Computed values

* HfTiSiGe (P1): GGA-PBEsol density of states within about 0.4 eV of the Fermi energy 0.398 states/eV per atom